First-principles data

- orthorhombic ordered Ge0.5Si0.5O2 (No. 65): LDA formation enthalpy -2.58 eV/atom
- monoclinic bismuth telluride (Bi2Te5) (No. 12): optB86b-vdW (remark: doubtful: it includes the strain energy of another functional's geometry) formation enthalpy -0.01 eV/atom
- monoclinic NaZnSO4F (No. 15): r2SCAN formation enthalpy -1.96 eV/atom
- hexagonal tungsten vanadium nitride (WVN2) (No. 174): vdW-DF2 formation enthalpy -0.62 eV/atom